Calculated properties

Q: What does r2SCAN give for the (001) rutile-type palladium(II) fluoride surface (6.9 Å film)?
A: The average nearest-neighbor distance ⟨d$_{NN}$⟩ is 1.999 angstrom, the film thickness (nucleus to nucleus) is 5.164 angstrom and the minimum interatomic distance is 1.975 angstrom.

Q: What does r2SCAN+D3(BJ) give for a two-dimensional crystal of MoReS$_3$Te (Pmn2$_1$, orthorhombic) (1 layer)?
A: The average nearest-neighbor distance ⟨d$_{NN}$⟩ is 2.448 angstrom, the separation of the outermost nuclei along the surface normal is 3.519 angstrom, the a is 3.208 angstrom and the b-axis length is 5.597 angstrom.

Task: estimate the r2SCAN result for the (100) Ba$_4$Bi$_2$O surface (I4mm, tetragonal) (10.4 Å film).
Answer: average nearest-neighbor distance ⟨d$_{NN}$⟩ 2.982 angstrom, film thickness (nucleus to nucleus) 8.696 angstrom and minimum interatomic distance 2.558 angstrom

Task: estimate the r2SCAN result for the (110) ordered HgS$_{0.5}$Te$_{0.5}$ surface (I-42d, tetragonal) (8.8 Å film).
Answer: average nearest-neighbor distance ⟨d$_{NN}$⟩ 2.568 angstrom, film thickness (nucleus to nucleus) 7.360 angstrom and minimum interatomic distance 2.488 angstrom

Task: estimate the PBEsol result for the (10-10) face of Li2KAsBr6 (R-3) (d_slab = 7.7 Å).
Answer: average nearest-neighbor distance ⟨d$_{NN}$⟩ 2.571 angstrom, film thickness (nucleus to nucleus) 9.352 angstrom and minimum interatomic distance 2.404 angstrom

Q: What does r2SCAN give for the (11-20) Sc$_4$C$_2$SbTe surface (P-6m2, hexagonal) (6.9 Å film)?
A: The average nearest-neighbor distance ⟨d$_{NN}$⟩ is 2.340 angstrom, the film thickness (nucleus to nucleus) is 6.928 angstrom and the minimum interatomic distance is 2.124 angstrom.

Q: What does r2SCAN+D3(BJ) give for a two-dimensional crystal of ZrSe$_5$ (Cmcm, orthorhombic) (1 layer)?
A: The average nearest-neighbor distance ⟨d$_{NN}$⟩ is 2.546 angstrom, the separation of the outermost nuclei along the surface normal is 5.289 angstrom, the a is 3.712 angstrom and the b-axis length is 12.35 angstrom.

Q: What does PBEsol give for the (11-20) Ru$_2$CoNi surface (P-6m2, hexagonal) (7.8 Å film)?
A: The average nearest-neighbor distance ⟨d$_{NN}$⟩ is 2.448 angstrom, the film thickness (nucleus to nucleus) is 6.392 angstrom and the minimum interatomic distance is 2.417 angstrom.

Q: What does r2SCAN give for the (11-20) NbAu$_2$ surface (P6/mmm, hexagonal) (4.6 Å film)?
A: The average nearest-neighbor distance ⟨d$_{NN}$⟩ is 2.743 angstrom, the film thickness (nucleus to nucleus) is 2.904 angstrom and the minimum interatomic distance is 2.743 angstrom.

Q: What does PBEsol give for the (110) surface of Co2GaAl (Fm-3m) (8.0 Å film)?
A: The average nearest-neighbor distance ⟨d$_{NN}$⟩ is 2.413 angstrom, the film thickness (nucleus to nucleus) is 6.323 angstrom and the minimum interatomic distance is 2.374 angstrom.

Q: What does PBEsol give for the (100) PtNi$_2$Cu$_5$ surface (I4/mmm, tetragonal) (5.4 Å film)?
A: The average nearest-neighbor distance ⟨d$_{NN}$⟩ is 2.460 angstrom, the film thickness (nucleus to nucleus) is 3.784 angstrom and the minimum interatomic distance is 2.411 angstrom.

Q: What does r2SCAN+rVV10 give for a two-dimensional crystal of GeBi$_2$Se$_4$ (R-3m, rhombohedral) (2 layers)?
A: The average nearest-neighbor distance ⟨d$_{NN}$⟩ is 2.834 angstrom, the separation of the outermost nuclei along the surface normal is 23.30 angstrom and the average interlayer distance d is 13.07 angstrom.

Q: What does HSE06 give for the (001) beryllium diphosphide surface (P4$_1$2$_1$2, tetragonal) (12.7 Å film)?
A: The average nearest-neighbor distance ⟨d$_{NN}$⟩ is 2.134 angstrom, the film thickness (nucleus to nucleus) is 11.31 angstrom and the minimum interatomic distance is 2.102 angstrom.

Q: What does HSE06 give for the (110) KTlSe$_3$ surface (Cmc2$_1$, orthorhombic) (12.0 Å film)?
A: The average nearest-neighbor distance ⟨d$_{NN}$⟩ is 2.726 angstrom, the film thickness (nucleus to nucleus) is 11.17 angstrom and the minimum interatomic distance is 2.349 angstrom.

Task: estimate the r2SCAN result for the (100) W$_3$Al$_8$ surface (C2/m, monoclinic) (4.5 Å film).
Answer: average nearest-neighbor distance ⟨d$_{NN}$⟩ 2.618 angstrom, film thickness (nucleus to nucleus) 3.715 angstrom and minimum interatomic distance 2.404 angstrom

Task: estimate the HSE06 result for the (11-20) surface of BiGaTeO6 (P312) (7.8 Å film).
Answer: average nearest-neighbor distance ⟨d$_{NN}$⟩ 1.914 angstrom, film thickness (nucleus to nucleus) 7.111 angstrom and minimum interatomic distance 1.827 angstrom

Task: estimate the r2SCAN result for the (100) Sr$_2$Ag surface (Pnma, orthorhombic) (8.8 Å film).
Answer: average nearest-neighbor distance ⟨d$_{NN}$⟩ 3.223 angstrom, film thickness (nucleus to nucleus) 8.209 angstrom and minimum interatomic distance 3.165 angstrom

Task: estimate the HSE06 result for the (11-20) RbZnP surface (P6$_3$/mmc, hexagonal) (8.1 Å film).
Answer: average nearest-neighbor distance ⟨d$_{NN}$⟩ 2.614 angstrom, film thickness (nucleus to nucleus) 7.216 angstrom and minimum interatomic distance 2.202 angstrom

Task: estimate the HSE06 result for the (110) Ca$_2$Ti$_3$O$_8$ surface (C2/m, monoclinic) (10.4 Å film).
Answer: average nearest-neighbor distance ⟨d$_{NN}$⟩ 1.918 angstrom, film thickness (nucleus to nucleus) 9.211 angstrom and minimum interatomic distance 1.704 angstrom

Q: What does r2SCAN+D3(BJ) give for a sheet of Hf2Pt3S7Se3 (Cm) (2 layers)?
A: The average nearest-neighbor distance ⟨d$_{NN}$⟩ is 2.452 angstrom, the separation of the outermost nuclei along the surface normal is 9.202 angstrom and the average interlayer distance d is 5.805 angstrom.

Task: estimate the r2SCAN result for the (001) ordered Ge$_{0.5}$Si$_{0.5}$O$_2$ surface (P-42$_1$m, tetragonal) (16.8 Å film).
Answer: average nearest-neighbor distance ⟨d$_{NN}$⟩ 1.792 angstrom, film thickness (nucleus to nucleus) 15.46 angstrom and minimum interatomic distance 1.742 angstrom

Task: estimate the PBEsol result for the (001) MgTbNi surface (Cmcm, orthorhombic) (7.9 Å film).
Answer: average nearest-neighbor distance ⟨d$_{NN}$⟩ 2.593 angstrom, film thickness (nucleus to nucleus) 6.247 angstrom and minimum interatomic distance 2.413 angstrom

Task: estimate the HSE06 result for the (11-20) MgCd$_2$ZnS$_4$ surface (R3m, rhombohedral) (8.0 Å film).
Answer: average nearest-neighbor distance ⟨d$_{NN}$⟩ 2.393 angstrom, film thickness (nucleus to nucleus) 6.641 angstrom and minimum interatomic distance 2.257 angstrom

Q: What does r2SCAN give for the (100) TaNb$_2$Ru$_5$ surface (Pbam, orthorhombic) (5.4 Å film)?
A: The average nearest-neighbor distance ⟨d$_{NN}$⟩ is 2.528 angstrom, the film thickness (nucleus to nucleus) is 4.267 angstrom and the minimum interatomic distance is 2.433 angstrom.